First-principles data

1. amorphous SiO2 with one OH group to six Si (modelled as Si36O75H6), reaction Si-O + H2S → Si-SH + H-O of one molecule with one Si-O bond, at one 1.63 Å bond picked for a low transition state, with the attacked Si bonded to 4 O, and the leaving O to 2 Si at an angle of 136° to the bond: PBE0-D3(BJ) on r²SCAN+rVV10 geometries (remark: not checked against measurements; the glass is a bond-switching model) energy of the pre-reaction complex relative to the gas-phase molecule and the bare glass -0.43 eV
2. H3PO4 attack on a SiF3-OSiH3 cluster representing SiO2 with Si–O bond rupture in aqueous medium, extra explicit waters: 3, etchant: 1 M, mechanism: associative: ωB97M-V/C-PCM//B3LYP-D4 (remark: this method missed its lab check) ΔG for forming the first intermediate, an adduct, from the separate reactants at 25 °C 13.0 kJ/mol
3. intermediate of the gas-phase silylation Rh(hfac)(CO)2 + SiHCl3 → Rh(SiCl3)(CO)2 + Hhfac, singlet, whose only reacting bonds are the old Rh-O and the new Rh-Si; Hhfac: hexafluoroacetylacetone (enol), hfac: hexafluoroacetylacetonate: PBE0-D3(BJ)//ωB97X-D3(BJ) (remark: not checked against measurements) H − H(separated reactants) at 298 K -4.0 kJ/mol
4. gas-phase proton-transfer ligand exchange between Si(CH3)3(N(CH3)2) and CH3SH forming Si(CH3)3(SCH3) + HN(CH3)2: r²SCAN-D4//ωB97X-D3(BJ) enthalpy of reaction at 298 K -9.3 kJ/mol
5. h-BN (space group P6_3/mmc), B vacancy complexed with Si incorporated on the B sublattice, at the measured lattice, charge -3, spin 1/2, about C1 symmetry, nucleus: B with 3 N at 1.42 to 1.47 Å, 3.23 Å from the atom with the most spin: r²SCAN on HSE06 geometries (remark: in a test radical the isotropic part was over 25% off the all-electron value) isotropic hyperfine parameter a for ¹¹B -0.52 MHz, b(¹¹B) (A∥ = a + 2b) 0.93 MHz
6. C–O bond scission in adsorbed CO on NbSi2(10-12) (Si-terminated) with 13.7 extra Si atoms per nm², supercell area of 1.53 nm²: harmonic transition-state theory on RPBE//rev-vdW-DF2 (remark: the layer has a lower arrangement that the search missed; the surface itself rearranges) log10 of the reverse rate constant in s⁻¹ at 300 °C, per site at unit coverages -4.5, log10 of the reactive sticking probability at 300 °C -8.0
7. Cl at the symmetric [1-100] tilt grain boundary with (11-23) boundary plane in hcp Ru, A = 0.83 nm² per solute: r²SCAN (remark: not checked against measurements; the host has moments that may be an artifact) FS segregation energy with the solute in its most stable site on either fracture surface, substitutional site in bulk Ru as zero (negative = bound) -6.67 eV
8. V2N (space group P-31m), F in an interstitial position, energetically preferred site, F with 6 V and 8 N neighbors, HF as the F source, H2 released: r²SCAN (remark: not checked against measurements) solution energy without ZPE correction 2.12 eV, solution energy E_sol including zero-point energy 2.06 eV
9. non-polar Pbcn phase of HfO2 with 12.5% of the cations replaced by La and 3.12% of the O sites vacant for charge compensation, in-plane lattice fixed to the polar phase's (001) plane at -2% biaxial strain, most stable orientation of this phase, one Hf28La4O62 special quasirandom structure: GGA-PBEsol (remark: not checked against measurements) shortest lattice parameter of the pseudocubic cell 4.989 angstrom, bpc (apc ≤ bpc ≤ cpc) 5.156 angstrom, maximum pseudocubic lattice parameter 5.531 angstrom
10. Nb4N3 (space group I4/mmm), vacancy-assisted Pd migration, substitutional on the Nb site, paired with V_Nb: RPBE on r²SCAN geometries (remark: not checked against measurements) solute–vacancy binding enthalpy at 0 K (positive when the pair is bound) 0.40 eV
11. zinc-blende AlAs (space group F-43m), Ni on Al's site, in its lowest form at each charge: r²SCAN (remark: not checked against measurements) elastic dipole P at charge 0, with Pij = P δij (positive for expansion of the host) -2.7 eV
12. zinc-blende GaP (space group F-43m), Ga vacancy complexed with Te incorporated on the P sublattice, charge -1, spin 1/2, about Cs symmetry, nucleus: Te with 3 Ga at 2.60 to 2.63 Å, part of the defect, 3.59 Å from the atom with the most spin: DD-PBE0 on HSE06 geometries integrated spin magnetization in the atom's Voronoi volume 0.015 electrons
13. first intermediate in the aqueous cleavage of the Si-O bond of Si(CH3)2(OH)-OSi(OH)3 (a cluster model of a low-k organosilicate) by HF with H3PO4, 3 further explicit waters, etchant at 1 mol/L, its parts already together, associative path; at this point: adduct: ωB97M-V/SMD//B3LYP-D4 Wiberg index of the scissile Si–O bond to the leaving group 0.67, net atomic charge of the silicon centre from intrinsic atomic orbitals 1.71 e, charge of the departing O atom in the intrinsic atomic orbital basis -1.00 e, Si-F Wiberg bond order (new bond) 0.47
14. amorphous Ga2O3, O atom (bonded to 3 Ga at 1.84 to 1.93 Å), defect-free, quenched sample 6: LAK on r²SCAN geometries (remark: such values missed their lab check; a learned potential made the glass) nuclear quadrupole coupling constant C_Q of ¹⁷O 5.00 MHz
15. zinc-blende InP, Bi incorporated on the In sublattice, charge +2, atom: In with 4 P at 2.54 to 2.62 Å, 4.2 Å from the defect: r²SCAN ΔSCF (remark: such values missed their lab check, which had only other elements; one k-point can split like atoms by about 0.3 eV) In 3d BE shift vs. pristine crystal 0.53 eV, In 3d BE shift due to initial-state effects, relative to the perfect lattice 0.55 eV, final-state relaxation contribution to the In 3d BE shift from the perfect-lattice value -0.02 eV
16. α-cristobalite SiO2(101) with 4.9 OCH3 per 100 Å², etch step (*O)3Si(OCH3) + HF(g) + H2O(g) → (*O)2SiF(OCH3) + *OH + H2O(g) (HF breaking the Si-O back bond, with H2O as the proton's relay), cell area 1.63 nm²: HSE06-D3(BJ)//r²SCAN+rVV10 theoretical pre-reaction bandgap of the thin slab with surface states 6.95 eV, slab HOMO energy vs. vacuum before the reaction step -7.59 eV, vacuum-referenced lowest unoccupied eigenvalue of the slab prior to the step -0.64 eV, theoretical transition-state bandgap of the thin slab with surface states 6.63 eV